We ran rev-vdW-DF2 on r²SCAN+rVV10 geometries on the reaction Si-O + H2O → Si-OH + H-O of one molecule with one Si-O bond in amorphous CaMgSi2O6 (at one 1.7 Å bond picked for a low transition state, with the attacked Si bonded to 5 O, and the leaving O to 2 Si at an angle of 126° to the bond) (remark: not checked against measurements; a learned potential made the glass; other bonds change too; the search is unsure in glasses with a metal) and found that its energy of the molecule beside the bond before it reacts (relative to the free gas and the empty glass) is -0.44 eV.
When an O atom (bonded to 2 In and 1 Ga; 3.17 Å from the defect) at an O vacancy (charge 0; the missing O was bonded to 2 Ga and 1 Zn; nearest metals Ga at 1.6 Å, Zn at 1.6 Å, Ga at 1.7 Å, Zn at 3.1 Å and In at 3.3 Å) in glassy InGaZnO4 is calculated with HSE06 on r²SCAN geometries (remark: such values missed their lab check; a learned potential made the glass), the quadrupole coupling C_Q of ¹⁷O is 5.15 MHz.
When polar orthorhombic (Pca21) HfO2 with Ba on 3.12% of the cation sites and compensating vacancies on 1.56% of the O sites ((001) film at +2% biaxial strain, one quasi-random Hf31BaO63 cell) is calculated with r²SCAN+rVV10 (remark: not checked against measurements), the lattice constant a is 5.358 Å, the lattice constant b is 5.119 Å and the lattice constant c is 5.015 Å.
We ran transition-state theory on optB88-vdW//r²SCAN+rVV10 on the reaction Hf(NMe2)4 → Hf(NMe2)3* + NMe2* (Hf(NMe2)4 = tetrakis(dimethylamido)hafnium) at a full inhibitor layer of N,N-dimethylaniline (bound by PhNMe2 → C8H10N* + ½ H2; 2.0 per nm²) on clean (110) facet of W (1.48 nm² supercell, gas pressure 10 Pa) (remark: not checked against measurements; from a constrained structure, not a true saddle; with estimated vibrations) and found that its log10 of the rate constant of the reaction from the adsorbed state in s⁻¹ (250 °C) is -20.7.
When the B2H6/β-Ga2O3(010) adsorption system, bare surface (coverage 0.73 per nm², reacted: split into B2H5 (on O) and H (on Ga), 1 B-H bond opened) is calculated with HSE06-D3//r²SCAN+rVV10 (remark: not checked against measurements; the surface is metastable, as it has a lower form; other products may be lower), the reactive adsorption energy from the gas (negative if exothermic) is -2.68 eV.
When Si–N bond cleavage in the silicon nitride cluster model Si(NH2)3-NH2 by HF with acetic acid in aqueous solution (1 M pre-complexed etchant, +3 explicit H2O, associative route) is calculated with r²SCAN-D4/SMD//B3LYP-D4 (remark: this method missed its lab check; ωB97M-V's Si-N barriers are far below those from measured etch rates), the Gibbs energy barrier at 25 °C (largest rise from the reactants or any minimum reached first, even off the path) is 38.9 kJ/mol and the log10 of the Eyring rate per bond in s⁻¹ (25 °C, 1 mol/L of preassociated etchant) is 6.0.
When gaseous GaHCl2 (name: dichlorohydridogallium) is calculated with binary-encounter-Bethe (BEB) theory on Hartree-Fock orbitals with an ωB97M-V threshold (remark: not checked against measurements), the electron-impact ionization rate coefficient (Maxwellian electrons, kT = 2 eV) is 1.5e-16 m³/s, the electron-impact ionization rate coefficient (Maxwellian electrons, kT = 3 eV) is 1.6e-15 m³/s, the electron-impact ionization rate coefficient (Maxwellian electrons, kT = 5 eV) is 1.2e-14 m³/s and the electron-impact ionization rate coefficient (Maxwellian electrons, kT = 10 eV) is 6.5e-14 m³/s.
When Pt3Ge2 (Cmcm) (r²SCAN geometry, a < c < b setting) is calculated with HSE06, the ballistic conductance per area (across the (001) plane) is 0.515 ×10¹⁵ S/m², the ballistic conductance per area (across the (100) plane) is 0.742 ×10¹⁵ S/m², the ballistic conductance per area (across the (010) plane) is 0.498 ×10¹⁵ S/m², the ballistic conductance per area (across the (110) plane) is 0.722 ×10¹⁵ S/m², the ballistic conductance per area (across the (101) plane) is 0.695 ×10¹⁵ S/m² and the ballistic conductance per area (across the (011) plane) is 0.507 ×10¹⁵ S/m².
We ran RPBE//rev-vdW-DF2 on C2 on Al/Rh-terminated RhAl(110) (remark: the same calculation in rev-vdW-DF2 missed its lab check) and found that its formation energy (against CH4(g) and H2(g)) is 4.37 eV.
When interstitial Au in alpha-quartz SiO2 (P3221) (charge +2, spin 1/2, about C2 symmetry, nucleus: Si with 4 O at 1.57 to 1.70 Å, 2.88 Å from the atom with the most spin, mean of 2 alike) is calculated with DD-PBE0 on HSE06 geometries (remark: the isotropic part lacks core polarization), the isotropic ²⁹Si hyperfine coupling a is 5.32 MHz and the axial ²⁹Si hyperfine coupling b (A∥ = a + 2b) is 0.33 MHz.
When a vacuum-separated HfO2 (111) slab containing 5 cation planes and constructed from the non-centrosymmetric orthorhombic structure (space group Pca2_1) (Ps along c, 1 × (F⁻ adsorbed on the + face, F replacing O on the − face) per cell of area 45 Å²) is calculated with r²SCAN+rVV10 (remark: not checked against measurements), the mean bond length of F bound to 2 cations (at the polarization's negative face) is 2.16 Å, the mean Bader charge of F bound to 2 cations (at the polarization's negative face) is -0.78 e, the mean bond length of O bound to 2 cations (at the polarization's negative face) is 1.99 Å, the mean Bader charge of O bound to 2 cations (at the polarization's negative face) is -1.27 e, the mean bond length of O bound to 3 cations (at the polarization's negative face) is 2.14 Å and the mean Bader charge of O bound to 3 cations (at the polarization's negative face) is -1.33 e.
When tetragonal ZrO2:La,Nb (P42/nmc, 6.25% La and 6.25% Nb relative to all cations) (Zr28La2Nb2O64 SQS supercell, one configuration, matched to the polar phase's (001) plane at 0% biaxial strain, own lowest-energy orientation) is calculated with r²SCAN+rVV10 (remark: not checked against measurements), the mean optical permittivity is 5.10.
When water attack on cluster-modeled GaP (Ga(OH)2(H2O)-PH2) with Ga-P bond rupture in aqueous solution (6 extra explicit H2O, pure water, hydrolysis reaction) is calculated with ωB97M-V/C-PCM//B3LYP-D4 (remark: this method missed its lab check; includes the metal's uptake of water; the metal may hold too few waters), the Gibbs energy of the reactant complex relative to the separated reactants (25 °C) is -22.3 kJ/mol, the Gibbs energy of the first transition state relative to the separated reactants (2 H transfers, 25 °C) is 47.6 kJ/mol, the Gibbs energy of the intermediate relative to the separated reactants (with the bond whole and no new group other than water on the metal, 25 °C) is 19.9 kJ/mol and the Gibbs energy of the product complex relative to the separated reactants (25 °C) is -20.5 kJ/mol.
When Br on N's site in free-standing monolayer h-BN is calculated with r²SCAN+rVV10 (remark: such values missed their lab check), the transition level above valence band (+2/+1) is -0.92 eV, the transition level relative to the vacuum level (+2/+1) is -6.96 eV, the transition level above valence band (+1/0) is -0.20 eV, the transition level relative to the vacuum level (+1/0) is -6.24 eV, the transition level above valence band (0/-1) is 4.71 eV and the transition level relative to the vacuum level (0/-1) is -1.33 eV.
When the reaction Ga(C2H5)3(g) + Si2H6(g) → Ga(C2H5)2(SiH3)(g) + SiH3CH2CH3(g) is calculated with transition-state theory with Eckart tunneling on ωB97M-V//ωB97X-D3(BJ) (remark: not checked against measurements), the log10 of the rate constant in cm³ molecule⁻¹ s⁻¹ (100 °C, high-pressure limit) is -33.8, the log10 of the rate constant in cm³ molecule⁻¹ s⁻¹ (200 °C, high-pressure limit) is -29.9, the log10 of the rate constant in cm³ molecule⁻¹ s⁻¹ (300 °C, high-pressure limit) is -27.3 and the log10 of the rate constant in cm³ molecule⁻¹ s⁻¹ (400 °C, high-pressure limit) is -25.5.
When an interstitial iridium atom in β-Si3N4 (P63/m) (lowest formation energy configuration for each q) is calculated with HSE06 (remark: the supercell may bias an open shell's anisotropy; not checked against measurements), the slope of the formation energy with tensile biaxial strain in the (001) plane (charge 0) is -70 meV/%, the slope of the formation energy with tensile strain under uniaxial stress along [100] (charge 0, minimum over orientations) is -28 meV/% and the slope of the formation energy with tensile strain under uniaxial stress along [100] (charge 0, maximum over orientations) is -7 meV/%.
We ran harmonic transition-state theory on rev-vdW-DF2 on Al(CH3)3I_ads + MoI3_ads → Al(CH3)2I_ads + Mo(CH3)I3_ads over Mo(110) (remark: this method missed its lab check on barriers; an adsorbate has partly split; a pose with a barely broken bond is lower; a bond is so stretched that an adsorbate may be little more than its pieces; close to its periodic image, so may depend on the cell's size; the barrier may be far too high, as the path may not begin at the reactant's lowest pose; only an estimate, as no saddle converged; a reactant or product has no intact minimum) and found that its log10 of the forward rate constant in s⁻¹ (200 °C, per site at unit coverages) is 5.9, its log10 of the forward rate constant in s⁻¹ (300 °C, per site at unit coverages) is 7.0 and its log10 of the forward rate constant in s⁻¹ (400 °C, per site at unit coverages) is 7.8.
We ran RPBE on rescaled PBEsol geometries on the Au impurity on the (0001) surface of Ru (P63/mmc) (unreconstructed vicinal (01-19) surface, close-packed A-type step (square microfacet), alternating A and B steps, average terrace width 10.5 Å, one Au per 8.1 Å of step length, relative to Au substituting for a surface-layer Ru atom at the terrace center) (remark: not checked against measurements; a single point with large forces left, so relaxing it would change the energy) and found that its site energy (in place of a step-edge Ru atom) is -0.33 eV, its site energy (in place of a top-layer Ru atom at the step's foot) is 0.48 eV, its site energy (attached to the step as an adatom, with the extra Ru atom at the bulk's energy) is -0.33 eV and its site energy (as an adatom on the terrace, with the extra Ru atom at the bulk's energy) is 0.23 eV.
We ran rev-vdW-DF2 on a bilayer of α-In2Se3 (fourfold side up) on α-In2Se3 (fourfold side down) sliding from AbBcA BaCcB to AbBcA CbAaC stacking (under a vertical pressure of 1 GPa, sites lettered from the bottom, anions in capitals) (remark: not checked against measurements) and found that its 2D elastic constant C11 of one layer is 66.2 N/m and its 2D elastic constant C12 of one layer is 25.6 N/m.
When Al(CH3)2Cl* → Al(CH3)Cl* + CH3* on Al-terminated Al3Ta(110) is calculated with RPBE//rev-vdW-DF2 (remark: the saddle has no imaginary mode on a rigid slab), the activation barrier from the adsorbed reactant is 0.39 eV and the energy of the transition state relative to the gas-phase reactant is -0.23 eV.
We ran rev-vdW-DF2 on PH* dissociation to H* and P* on the Al/Ni-terminated NiAl(110) surface (remark: this method missed its lab check) and found that its activation barrier from the adsorbed reactant is 0.33 eV.
When interstitial H near the interface of Hf0.5Zr0.5O2/SiO2 on Si(001) (2.8 Å into the amorphous SiO2 from interface 3, the second interface of SiO2 with Hf0.5Zr0.5O2, bonded to 1 O at charge +1, bonded to 1 Hf at charge -1) is calculated with HSE06 (remark: one site in one model), the net spin moment (charge state +1) is 0.00 μB, the length of the H atom's shortest bond, to O (charge state +1) is 0.975 Å and the intrinsic atomic orbital (IAO) charge of the H atom (charge state +1) is 0.40 e.
We ran ωB97X-D3(BJ) on gaseous ReO3Br⁺ (doublet, cation of: bromotrioxorhenium) and found that its Hirshfeld charge on the Re atom is 0.99 e, its least positive Hirshfeld charge on one O atom is -0.11 e, its most positive Hirshfeld charge on one O atom is 0.01 e, its Hirshfeld charge on the Br atom is 0.22 e, its Hirshfeld spin population on the Re atom is -0.06 and its lowest Hirshfeld spin population on one O atom is 0.10.
We ran PBEsol ΔSCF on r²SCAN+rVV10 geometries on a Cl atom (bonded to Al of the surface) of reacted Si2Cl6 (split into Cl5Si2 (on Al and O) and Cl (on Al)) on bare α-Al2O3 (0001) substrate (at a coverage of 0.73/nm²) (remark: its lab check passed, but had no case like this; other products may be lower) and found that its core-level Cl 2p3/2 binding energy (from the vacuum level of the adsorbate-free surface, calibrated to one measured line) is 203.68 eV.